Calculated properties

| compound | case | theory | remark | result |
|---|---|---|---|---|
| amorphous InGaZnO4 | O atom (bonded to 2 In, 1 Ga and 1 Zn; 3.53 Å from the defect) at an O vacancy (charge 0; the missing O was bonded to 1 In and 3 Ga; nearest metals Ga at 1.8 Å, Ga at 2.3 Å, Ga at 2.3 Å, In at 2.4 Å and Ga at 3.6 Å) | r²SCAN | such values missed their lab check; a learned potential made the glass; it may ionize in a larger cell | oxygen-17 quadrupolar coupling C_Q -2.92 MHz; quadrupolar asymmetry parameter ηQ 0.37 |
| α-quartz SiO2(0001) with 9.7 F per nm² | etch step (*O)2SiF2 + HF(g) + HF(g) → (*O)SiF3 + *OH + HF(g) (HF breaking the Si-O back bond, with a second HF as the proton's relay), 1.44 nm² cell | transition-state theory on HSE06-D3(BJ)//r2SCAN+rVV10 with a ωB97M-V cluster correction | r2SCAN+rVV10 missed its lab check on barriers | log base 10 of the per-second reaction rate constant of the adsorbed species at 25 °C -7.3; log base 10 of the per-second reaction rate constant of the adsorbed species at 250 °C 0.1; log base 10 of the per-second reaction rate constant of the adsorbed species at 600 °C 3.9 |